Simulation summary

## Mo<sub>3</sub>N<sub>2</sub> (space group R-3m), (10-11) face, 9.8 Å film
SevenNet-0 (machine-learned potential) results
E<sub>surf</sub>: 1.46 J/m^2

## MgScPtCu (space group F-43m)
r2SCAN results
DOS within ~0.4 eV of E<sub>F</sub>: 0.534 states/eV per atom

## Y<sub>5</sub>Bi<sub>4</sub>Se (space group I4/m), neutral yttrium vacancy defect (next to 5 Bi and 1 Se), 30-atom cell
HSE06 results
DOS within ~0.4 eV of E<sub>F</sub>: 0.120 states/eV per atom

## MgCd<sub>4</sub>S<sub>3</sub>Te<sub>2</sub> (space group I-4m2)
PBEsol results
bulk modulus: 51 GPa

## La<sub>4</sub>HfAs<sub>5</sub> (space group I4)
HISS results
computed energy gap: 0.00 eV

## MgCuAs (space group P3m1), (11-20) face, 4.1 Å film
r2SCAN+D3(BJ)-ATM results
computed smallest direct gap: 1.010 eV

## Mg2V2O7 (space group C2/c), neutral O vacancy (site 3 of 4), 44-atom cell
HSE06 results
computed widest gap in the density of states around E<sub>F</sub>: 2.155 eV
computed energy separation between the highest filled and lowest empty states: 1.639 eV
total magnetic moment per cell: 2 μ_B

## SnHg<sub>3</sub>Se<sub>4</sub> (space group I-42m), (100) face, 6.3 Å film
WC results
valence band maximum below the vacuum level: 5.22 eV